{"formula": "Ca2CuPt3", "sg": "R-3m", "xc": "r2SCAN meta-GGA", "N(E) within ~0.4 eV of E_F [states/eV per atom]": 0.463, "G_Hill [GPa]": 55.09, "aggregate Young's modulus Y (VRH) [GPa]": 144.7, "highest Γ-point phonon frequency of the simulation cell [cm^-1]": 241.2, "VRH Poisson's ratio": 0.313, "longitudinal wave speed c_L in a polycrystal [km s⁻¹]": 4.254}
{"formula": "Hf4NbWAl6", "sg": "C2/m", "xc": "HISS", "N(E) within ~0.4 eV of E_F [states/eV per atom]": 0.433}
{"formula": "4Hb-TaS2", "case": "under biaxial strain of +1% in the (0001) plane, other dimensions fixed", "xc": "rVV10", "N(E) within ~0.4 eV of E_F [states/eV per atom]": 0.565, "E_strain [meV/atom]": 2.785, "average in-plane normal stress (+ tensile, − compressive) [GPa]": 2.197}
{"formula": "TiNb5Fe4Pd2", "sg": "I4/mmm", "xc": "GGA-PBEsol", "N(E) within ~0.4 eV of E_F [states/eV per atom]": 0.845, "G_Hill [GPa]": 83.80, "aggregate Young's modulus Y (VRH) [GPa]": 223.0, "highest Γ-point phonon frequency of the simulation cell [cm^-1]": 334.3, "formation energy referenced to the P4/mmm phases of Ti3Fe2Pd and Nb3Fe2Pd [meV/atom]": -29.72, "VRH Poisson's ratio": 0.331}
{"formula": "Zr8AgAuIn2", "sg": "C2/m", "case": "+3% (001) biaxial strain", "xc": "r2SCAN meta-GGA", "N(E) within ~0.4 eV of E_F [states/eV per atom]": 0.956, "average in-plane normal stress (+ tensile, − compressive) [GPa]": 0.886}
{"formula": "BaPtSi3", "sg": "I4mm", "xc": "r2SCAN+SOC", "N(E) within ~0.4 eV of E_F [states/eV per atom]": 0.312}
{"formula": "ordered Ba0.5Sr0.5MgSi0.25Ge0.75", "sg": "I4mm", "xc": "HSE06 hybrid DFT", "N(E) within ~0.4 eV of E_F [states/eV per atom]": 0.069, "formation energy referenced to the P4mm phases of BaSrMg2Si2 and BaSrMg2Ge2 [meV/atom]": -0.350}
{"formula": "TiV5Al2C4", "sg": "P3m1", "xc": "r2SCAN+rVV10", "N(E) within ~0.4 eV of E_F [states/eV per atom]": 0.424}